DFT results

Within r2SCAN meta-GGA, monoclinic Ir6 Mn1 Ti5 in #10 is found to have a bulk modulus of 235 GPa. Within r2SCAN+rVV10, rhombohedral ScI₃ (scandium(III) iodide) in #148 is found to have an elastic constant (C11) of 36.7 GPa, an elastic constant (C12) of 9.7 GPa, an elastic constant (C13) of 4.6 GPa, an elastic constant (C33) of 23.4 GPa, an elastic constant (C44) of 6.3 GPa and an elastic constant (C14) of 0.1 GPa.